Formula  Theory  Remark  Result
amorphous Bi₀.₂₅Ta₀.₂Nb₀.₁₉Te₀.₃₆O₂.₀₇  r2SCAN+rVV10  a learned potential made the glass  density 6.430 g/cm³; Young's modulus 56.0 GPa; mean coordination of the cations 5.11; mean bond length 2.063 Å; formation energy -1.99 eV/atom
amorphous Ge₀.₇Zn₀.₃O₁.₇  r2SCAN+rVV10  a learned potential made the glass  density 4.448 g/cm³; Young's modulus 63.6 GPa; mean coordination of the cations 4.28; mean bond length 1.843 Å; formation energy -1.69 eV/atom
amorphous Ti₀.₄₉Hf₀.₂₈Ta₀.₂₃O₂.₁₂  r2SCAN+rVV10  a learned potential made the glass  density 6.498 g/cm³; Young's modulus 123 GPa; mean coordination of the cations 5.86; mean bond length 2.001 Å; formation energy -3.34 eV/atom
amorphous La₀.₈Hf₀.₂Ox  r2SCAN+rVV10  a learned potential made the glass  density 6.746 g/cm³; Young's modulus 83.0 GPa; mean coordination of the cations 6.35; mean bond length 2.394 Å; formation energy -3.71 eV/atom
amorphous Sb60In6Te29Se5  r2SCAN+rVV10  a learned potential made the glass  density 6.076 g/cm³; Young's modulus 27.9 GPa; mean coordination 2.97; mean bond length 2.898 Å; formation energy 0.0111 eV/atom
amorphous Si₀.₅₆P₀.₂₄B₀.₂O₂.₀₂  r2SCAN+rVV10  a learned potential made the glass  density 2.240 g/cm³; Young's modulus 55.3 GPa; mean coordination of the cations 3.89; mean bond length 1.561 Å; formation energy -2.70 eV/atom
amorphous silicon aluminum oxynitride (Si₀.₅₁Al₀.₄₉O₁.₀₄₈N₀.₄₇₁)  r2SCAN+rVV10  a learned potential made the glass  density 2.917 g/cm³; Young's modulus 157 GPa; mean coordination of the cations 4.19; mean bond length 1.758 Å; formation energy -2.41 eV/atom
amorphous aluminum silicon yttrium oxynitride (Al₀.₆₈Si₀.₂Y₀.₁₂O₁.₃₂₈N₀.₁₈₁)  r2SCAN+rVV10  a learned potential made the glass  density 3.257 g/cm³; Young's modulus 127 GPa; mean coordination of the cations 4.55; mean bond length 1.871 Å; formation energy -2.98 eV/atom
amorphous Si₀.₅₁Mg₀.₂₃Al₀.₂₁Ca₀.₀₅O₁.₆₁  r2SCAN+rVV10  a learned potential made the glass  density 2.757 g/cm³; Young's modulus 93.5 GPa; mean coordination of the cations 4.35; mean bond length 1.821 Å; formation energy -3.05 eV/atom
amorphous SnZnOx (Sn:Zn = 70:30)  r2SCAN+rVV10  a learned potential made the glass  density 6.373 g/cm³; Young's modulus 129 GPa; mean coordination of the cations 5.47; mean bond length 2.050 Å; formation energy -1.72 eV/atom
amorphous Bi70Zn30 oxide  r2SCAN+rVV10  a learned potential made the glass  density 8.016 g/cm³; Young's modulus 49.7 GPa; mean coordination of the cations 4.60; mean bond length 2.180 Å; formation energy -1.33 eV/atom
amorphous Co57Ni18Zr14Hf11  r²SCAN  a learned potential made the glass  density 9.476 g/cm³; mean bond length 2.664 Å; formation energy -0.101 eV/atom
amorphous B53Ca31Si16 oxide  r2SCAN+rVV10  a learned potential made the glass  density 2.507 g/cm³; Young's modulus 58.9 GPa; mean coordination of the cations 4.31; mean bond length 1.891 Å; formation energy -2.89 eV/atom
amorphous In₀.₆₄Si₀.₃Mg₀.₀₆O₁.₆₂  r2SCAN+rVV10  a learned potential made the glass  density 5.319 g/cm³; Young's modulus 90.0 GPa; mean coordination of the cations 5.08; mean bond length 2.019 Å; formation energy -2.23 eV/atom
amorphous Si61B28Li11 oxide  r2SCAN+rVV10  a learned potential made the glass  density 2.115 g/cm³; Young's modulus 47.0 GPa; mean coordination of the cations 3.71; mean bond length 1.610 Å; formation energy -2.81 eV/atom
Co₀.₆₅Fe₀.₂₅B₀.₁ glass  r²SCAN  a learned potential made the glass  density 8.304 g/cm³; mean coordination 12.5; mean bond length 2.486 Å; formation energy 0.0454 eV/atom
amorphous Zn42In38Si20 oxide  r2SCAN+rVV10  a learned potential made the glass  density 5.450 g/cm³; Young's modulus 89.8 GPa; mean coordination of the cations 4.69; mean bond length 2.002 Å; formation energy -1.98 eV/atom
amorphous Te₀.₅₆Ge₀.₂₂Sb₀.₂₂  r2SCAN+rVV10  a learned potential made the glass  density 5.697 g/cm³; Young's modulus 24.5 GPa; mean coordination 2.78; mean bond length 2.817 Å; formation energy 0.0324 eV/atom
Fe₀.₇₂Co₀.₁₈P₀.₁ glass  r²SCAN  a learned potential made the glass  density 7.567 g/cm³; mean coordination 12.5; mean bond length 2.567 Å; formation energy -0.0164 eV/atom
amorphous Hf₀.₇₉Nb₀.₂₁Ox  r2SCAN+rVV10  a learned potential made the glass  density 8.297 g/cm³; Young's modulus 136 GPa; mean coordination of the cations 6.34; mean bond length 2.077 Å; formation energy -3.52 eV/atom
amorphous yttrium oxynitride (YO₁.₃₄₈N₀.₁₀₁)  r2SCAN+rVV10  a learned potential made the glass  density 5.019 g/cm³; Young's modulus 111 GPa; mean coordination of the cations 5.88; mean bond length 2.284 Å; formation energy -3.62 eV/atom
amorphous Ta78Zr12Hf10 oxide  r2SCAN+rVV10  a learned potential made the glass  density 7.487 g/cm³; Young's modulus 96.9 GPa; mean coordination of the cations 5.85; mean bond length 1.997 Å; formation energy -3.16 eV/atom
amorphous Sn46In27Zr27 oxide  r2SCAN+rVV10  a learned potential made the glass  density 6.302 g/cm³; Young's modulus 129 GPa; mean coordination of the cations 6.00; mean bond length 2.114 Å; formation energy -2.29 eV/atom
amorphous Ta62Hf23Si8Sr7 oxide  r2SCAN+rVV10  a learned potential made the glass  density 7.190 g/cm³; Young's modulus 90.1 GPa; mean coordination of the cations 5.69; mean bond length 2.030 Å; formation energy -3.20 eV/atom
amorphous Se₀.₅₁As₀.₄₉  r2SCAN+rVV10  a learned potential made the glass  density 4.468 g/cm³; Young's modulus 17.0 GPa; mean coordination 2.49; mean bond length 2.439 Å; formation energy -0.0184 eV/atom
amorphous Hf₀.₅₃Ge₀.₂₈Zn₀.₁₉O₁.₈₁  r2SCAN+rVV10  a learned potential made the glass  density 7.385 g/cm³; Young's modulus 115 GPa; mean coordination of the cations 5.46; mean bond length 2.018 Å; formation energy -2.84 eV/atom
amorphous Ge₀.₄₁Te₀.₃₂Si₀.₂₇  r2SCAN+rVV10  a learned potential made the glass  density 4.782 g/cm³; Young's modulus 49.1 GPa; mean coordination 3.35; mean bond length 2.524 Å; formation energy 0.111 eV/atom
amorphous Al53Si47 oxynitride with 13% N  r2SCAN+rVV10  a learned potential made the glass  density 2.858 g/cm³; Young's modulus 129 GPa; mean coordination of the cations 4.19; mean bond length 1.739 Å; formation energy -2.79 eV/atom
amorphous silicon oxynitride (SiO₁.₂₈₆N₀.₄₇₆)  r2SCAN+rVV10  a learned potential made the glass  density 2.531 g/cm³; Young's modulus 114 GPa; mean coordination of the cations 3.99; mean bond length 1.662 Å; formation energy -2.36 eV/atom
amorphous Sb25Ge12Te51Se12  r2SCAN+rVV10  a learned potential made the glass  density 5.658 g/cm³; Young's modulus 22.4 GPa; mean coordination 2.69; mean bond length 2.792 Å; formation energy -0.0211 eV/atom
amorphous B₀.₄₇Mg₀.₁₉Zr₀.₁₈Si₀.₁₆O₁.₅₈  r2SCAN+rVV10  a learned potential made the glass  density 3.102 g/cm³; Young's modulus 83.9 GPa; mean coordination of the cations 4.26; mean bond length 1.777 Å; formation energy -2.91 eV/atom
W₀.₅₄Pt₀.₂₄Co₀.₁₇B₀.₀₅ glass  r²SCAN  a learned potential made the glass  density 17.69 g/cm³; mean coordination 12.1; mean bond length 2.738 Å; formation energy 0.156 eV/atom